First-principles data

crystal  space group  method  centroid of the occupied ruthenium d states [eV]
WRu27Si26  Pm-3m  DFT-r2SCAN  -3.93
hexagonal close-packed Ru  -  DFT-r2SCAN  -3.28